DFT results

Within GGA-PBEsol, RuCo2Ni2Al5 (space group Amm2) is found to have a volume of 11.9 Å³ per atom.
Ni3Fe intermetallic (space group #166) was studied in PBEsol+DMFT, where its computed band gap equals 0.00 eV.
Within r²SCAN, a gadolinium-on-niobium substitution in M-YNbO4 (1 out of 4) (remark: doubtful: it includes the strain energy of another functional's geometry) is found to have a substitution energy of 3.86 eV.
Aluminum on a lattice site in body-centered cubic W (1 out of 32) was studied in HSE, where its substitution energy equals 0.03 eV.
Within r2SCAN+rVV10, the (110) surface of Hf2Mo2C3 (space group C2/m) (9.0 Å film) is found to have a work function of 3.01 eV.
The (001) facet of aluminum silicide (Al12Si) (space group #204) (11.4 Å slab) was studied in r²SCAN, where its mean distance to the nearest neighbour equals 2.708 Å, its distance between the film's outermost nuclei equals 10.23 Å and its shortest distance between two atoms equals 2.643 Å.
Within r²SCAN, an arsenic-on-selenium substitution (next to 1 Nb and 2 Ti) in a sheet of niobium titanium selenide (Nb2TiSe6) (1 out of 18) is found to have a density of states within about 0.4 eV of the Fermi level of 0.459 states/eV per atom.
Within r2SCAN+rVV10, a tin-on-aluminum substitution in Pt2Al intermetallic (space group #62) (1 out of 8) (remark: doubtful: it includes the strain energy of another functional's geometry) is found to have a substitution energy of 1.71 eV.
Within r2SCAN+rVV10, a silicon-on-oxygen substitution (next to 1 In and 2 Ta) in wolframite InTaO4 (space group #13) (1 out of 16) is found to have a substitution energy of 8.18 eV.
A neutral zirconium vacancy in Zr2Cu2Zn intermetallic (space group #127) (supercell size: 30 atoms) was studied in BEEF-vdW, where its density of states within about 0.4 eV of the Fermi level equals 0.975 states/eV per atom.
tantalum niobium vanadium carbide (TaNb4VC3) (space group #156) was studied in BEEF-vdW, where its density of states within about 0.4 eV of the Fermi level equals 0.509 states/eV per atom.
Within vdW-DF2, the (10-10) facet of Y3RuAl3Sn2 intermetallic (space group #189) (18.6 Å slab) is found to have a density of states within about 0.2 eV of the Fermi level of 0.499 states/eV per atom.
Within r2SCAN-L, the neutral silicon self-interstitial in Ge2Si3 (space group #74) (50-atom simulation cell, Ge-rich chemical potentials) (remark: doubtful: it includes the strain energy of another functional's geometry) is found to have a defect formation energy of 4.48 eV.
Within r2SCAN+SOC, yttrium scandium aluminum nitride (YSc4AlN6) (space group #156) is found to have an energy of formation of -1.94 eV per atom.
Within HSE12s, a neutral hydrogen interstitial in zirconium tantalum aluminum carbide (ZrTa2AlC2) (space group #194) (supercell size: 48 atoms) (remark: doubtful: the average over energy may be far from the value at the Fermi level itself, and can even change the other way) is found to have a density of states within about 0.4 eV of the Fermi level of 0.236 states/eV per atom.
Within mBEEF, a bismuth-on-scandium substitution in Sc2AsSe (space group #194) (with 6.25% bismuth) is found to have a density of states within about 0.4 eV of the Fermi level of 0.438 states/eV per atom.
The (101) surface of AgCu9 (space group P4/mmm) (10.2 Å film) was studied in r²SCAN, where its mean distance to the nearest neighbour equals 2.481 Å, its distance between the film's outermost nuclei equals 9.391 Å and its shortest distance between two atoms equals 2.426 Å.
A neutral sulfur antisite on the selenium site (site 3 of 3) in Zn2SSe (space group #6) (supercell size: 24 atoms) was studied in GGA-PBEsol, where its computed widest gap near the Fermi level equals 1.563 eV and its computed gap between filled and empty levels equals 1.563 eV.
Within optB88-vdW, Mg4Zr8In19Pb intermetallic (space group #8) is found to have a density of states within about 0.4 eV of the Fermi level of 0.458 states/eV per atom.
A neutral In vacancy in Ca3PdIn3Ge2 (space group P31m) (27-atom cell, from the pure elements) was studied in DFT-LDA (remark: doubtful: it includes the strain energy of another functional's geometry), where its defect formation energy equals 1.81 eV.
Within SevenNet-0 (machine-learned potential), a neutral C vacancy (site 3 of 3) in Ti5TaC5 (space group P-1) (33-atom cell, from the pure elements) is found to have a defect formation energy of 1.43 eV.
corundum-type V2O3 was studied in AM05 (remark: doubtful: it includes the strain energy of another functional's geometry), where its energy of formation equals -2.30 eV per atom. When it is measured, the formation enthalpy is -1226 kJ/mol (karelianite, 298 K).
The (10-11) surface of AlB2-type TaB2 (space group P6/mmm) (8.3 Å film) was studied in PET-OMat-S (machine-learned potential), where its surface energy equals 1.66 J/m².
A platinum-on-mercury substitution in cinnabar-type HgTe (1 out of 12) was studied in rev-vdW-DF2 (remark: doubtful: it includes the strain energy of another functional's geometry), where its substitution energy equals 0.53 eV.
A neutral cadmium antisite on the zinc site in CdZn2STe2 (space group #119) (supercell size: 30 atoms) was studied in r²SCAN, where its mean outward shift of the defect site's first shell of neighbours equals 0.163 Å and its largest shift of a host atom equals 0.168 Å.
Within GGA-PBEsol, Ti3PdNi3P4 (space group Pm) is found to have an energy of formation of -1.00 eV per atom.
Within GGA-PBEsol, a (110) film of Sr2CaMg3 intermetallic (thickness t ≈ 9 Å (ordered-cell indices), Ba substitution at the outermost Ca sites) is found to have a work function of 2.80 eV.
A sheet of platinum tantalum selenide (PtTa2Se6) (space group #12) (layer number N = 1) was studied in r2SCAN+rVV10, where its cleavage energy equals 0.36 J/m².
Mn4Pt2CuAg intermetallic (space group #21) was studied in GGA-PBEsol (remark: not the ground state), where its bulk modulus equals 149 GPa.
Within PET-MAD-S 1.6 (machine-learned potential), fcc Ag(311) surface (4.9 Å slab) is found to have a surface energy of 1.09 J/m². As measured, Ag (Fm-3m) has a mean surface energy of 1.1 J/m² (at the melting point).
Within r²SCAN, Rh2Ga5 intermetallic (space group #2) is found to have a density of states within about 0.4 eV of the Fermi level of 0.206 states/eV per atom.
MgAl2Se3S (space group #8) was studied in PET-OMat-S+D3(BJ) (machine-learned potential), where its volume equals 23.6 Å³ per atom.